First-principles data

Calculations on Cr2FeGaN (space group P4/mmm) with PET-OMat-S (machine-learned potential) yield a ΔEf of -0.3 eV atom⁻¹.